First-principles data

In the lab, Al1 Cu1 S2 (chalcopyrite, I-42d) shows a density of 3.47 g/cm³.
Task: estimate the PBE result for Al1 Cu1 S2 (space group Pnma).
Answer: mass density 2.93 g/cm3, energy relative to competing phases 62 meV/atom and cohesive energy 4.02 eV atom⁻¹

Task: estimate the r2SCAN+rVV10 result for Ba1 Pb1 Ra1 (space group Pnma).
Answer: mass density 6.84 g/cm3 and cohesive energy 3.03 eV atom⁻¹

Q: What does r2SCAN+rVV10 give for As1 Na1 Rh1 (space group P4/nmm)?
A: The mass density is 5.96 g/cm3, the cohesive energy is 3.91 eV atom⁻¹ and the DOS(E$_{F}$) is 0.631 per eV per atom.

Q: What does r2SCAN give for La2AgTl (space group P4/mmm)?
A: The largest atomic magnetic moment is 0.15 μB, the magnetization is 0.06 T, the abs((N_↑ − N_↓)/(N_↑ + N_↓)) at E$_{F}$ is 18 % and the energy gain of the FM state over the most stable alternative spin configuration is 11.6 meV per magnetic atom.

Task: estimate the r2SCAN+rVV10 result for Fe1 Rh1 Si1 (space group P$\bar{3}$m1).
Answer: mass density 8.45 g/cm3, energy relative to competing phases 123 meV/atom, cohesive energy 5.64 eV atom⁻¹ and DOS(E$_{F}$) 0.43 per eV per atom

Q: What does r2SCAN give for Nb2FeCoB2 (space group Pmc21) (no spin)?
A: The E$_{form}$ is -0.43 eV atom⁻¹.

Task: estimate the PBE result for In3 Sc1 Y2 (space group P$\bar{3}$m1).
Answer: mass density 6.18 g/cm3, cohesive energy 3.70 eV atom⁻¹ and DOS(E$_{F}$) 0.58 per eV per atom

Task: estimate the PBE result for Lu2 Pu1 Y2 (space group R$\bar{3}$m).
Answer: mass density 8.50 g/cm3, energy relative to competing phases 49 meV/atom, cohesive energy 3.97 eV atom⁻¹ and DOS(E$_{F}$) 2.10 per eV per atom

Task: estimate the r2SCAN+rVV10 result for Be1 Bi1 Cl5 (space group P2$_{1}$/c).
Answer: E$_{form}$ -1.37 eV atom⁻¹

Task: estimate the r2SCAN result for C2 V3 (space group R$\bar{3}$m).
Answer: volume 10.1 Å³ per atom

Task: estimate the HSE06 with spin-orbit coupling result for Cu1 P3 Si2 (space group Imm2).
Answer: calculated E$_{g}$ 0.27 eV

Q: What does r2SCAN+D4 give for Cl2 Te1 Zn2 (space group P2$_{1}$2$_{1}$2$_{1}$)?
A: The total magnetic moment per atom is 0.00 μ_B/atom.

Task: estimate the r2SCAN result for Ca8 Se7 (space group Fm$\bar{3}$m).
Answer: total magnetic moment per atom 0.00 μ_B/atom

Task: estimate the HSE06 result for Ac1 F7 Hf1 (space group R3).
Answer: calculated E$_{g}$ 9.62 eV

Task: estimate the PBE result for Cr1 Mo1 (space group Pm$\bar{3}$m).
Answer: K$_{0}$ 257 GPa

Q: What does r2SCAN+rVV10 give for Au1 Ba1 Bi1 Ca1 (space group F$\bar{4}$3m) (no spin)?
A: The E$_{form}$ is -0.92 eV atom⁻¹.